First-principles data

Q: What does PBEsol give for Sc3RuPt2 in P4/mmm, tetragonal?
A: The V/N is 16.7 Å³/atom.

Q: What does PBEsol+DMFT give for a film with its surfaces parallel to the (110) planes of BaVS3 (thickness ≈ 11 Å)?
A: The largest lasting magnetic moment of any d shell in the paramagnetic regime is 0.926 μ_B, the maximum instantaneous local moment of a d shell is 1.901 μ_B and the quasiparticle mass enhancement is 1.910.

Q: What does SevenNet-0+D3(BJ) (machine-learned potential) give for Y2GeCl2 in R-3m, rhombohedral?
A: The GH is 10.35 GPa, the E_Hill is 28.46 GPa, the elastic tensor component C11 is 66.67 GPa, the elastic tensor component C12 is 37.59 GPa, the elastic tensor component C13 is 27.88 GPa and the elastic tensor component C33 is 40.29 GPa.

Q: What does PBEsol give for a neutral Cd vacancy defect (VCd) (site 2 of 5) in Cd5ZnS4Se2 in Cm, monoclinic (simulation box of 24 atoms) (remark: doubtful: the moment doesn't fit the electron count, so bands are partly filled on this k-mesh)?
A: The cell spin magnetic moment is 0.726 μ_B and the maximum local spin moment is 0.146 μ_B.

Task: estimate the HISS result for the (11-20) surface of MgCd2ZnS4 in R3m (4.0 Å film).
Answer: calculated band gap Eg 3.72 eV

Q: What does PBEsol give for Ti6C2N in P42/mnm, tetragonal?
A: The DOS near EF (about ±0.4 eV) is 0.609 states/eV per atom, the GH is 120.8 GPa, the E_Hill is 302.8 GPa, the elastic tensor component C11 is 334.7 GPa, the elastic tensor component C12 is 156.9 GPa and the elastic tensor component C13 is 111.9 GPa.

Task: estimate the r²SCAN+rVV10 result for substitutional Zn on the Fe site (ZnFe) in D019 Fe3Sn in P63/mmc, hexagonal (1 in every 18 substituted) (remark: doubtful: it includes the strain energy of another functional's geometry).
Answer: substitution energy E_sub 0.34 eV

Task: estimate the HSE06 result for ordered In0.375Ga0.25Al0.375N in Cmm2, orthorhombic.
Answer: calculated largest eigenvalue gap in the neighborhood of the Fermi level 2.264 eV and calculated energy of the lowest unoccupied state relative to the highest occupied state 2.264 eV